First-principles data

Pb<sub>2</sub>S<sub>2</sub>SeSn in P3m1, (11-20)-oriented surface, 6.4-Å-thick slab by DFT-PBE => ⟨d<sub>NN</sub>⟩ 2.654 Å, slab thickness d between the centres of the outermost atoms 4.163 Å, minimum distance between any two atoms 2.531 Å
Al in Fm-3m by DFT-PBEsol => electronic DOS in a window of about ±0.4 eV centered on the Fermi energy 0.409 states/eV per atom
Al<sub>2</sub>CNTi<sub>4</sub> in P-3m1 by DFT-PBE => lattice parameter a 3.034 Å, c-axis lattice parameter 13.65 Å
CdNa<sub>2</sub>Pb in F-43m, point defect Sn<sub>Cd</sub>, 1 of 8 replaced by DFT-PBE (remark: doubtful: it includes the strain energy of another functional's geometry) => energy of substitution 0.31 eV
As<sub>3</sub>Ga<sub>6</sub>N<sub>2</sub>P in P31m by DFT-PBE => density 5.183 g/cm3, ⟨d<sub>NN</sub>⟩ 2.180 Å, lattice parameter a 6.477 Å, c-axis lattice parameter 6.191 Å, average distance between P and its 4 nearest neighbours 2.476 Å, average distance between N and its 4 nearest neighbours 2.084 Å
O<sub>6</sub>SnSr<sub>2</sub>Ti in P4/mbm, (100)-oriented surface, 8.5-Å-thick slab by DFT-r2SCAN => ionization potential 6.43 eV
Cu<sub>2</sub>GaInSe<sub>4</sub> in I-4, point defect Hg<sub>Ga</sub>, 1 of 4 replaced by PBE+D3(BJ) (remark: doubtful: it includes the strain energy of another functional's geometry) => energy of substitution 1.23 eV
NiSi2 in Fm-3m, (110) surface, 9.6 Å film by revPBE => electronic DOS in a window of about ±0.2 eV centered on the Fermi energy 0.330 states/eV per atom